Simulation summary

- Al(Mg) Σ11 (332)/[1-10] symmetric tilt grain boundary, fcc Al host with Mg at the boundary, one solute atom per 1.12 nm²: RPBE (remark: the same calculation in r2SCAN missed its lab check) minimum segregation energy over all sites, relative to a substitutional site in bulk Al (negative if bound) -0.23 eV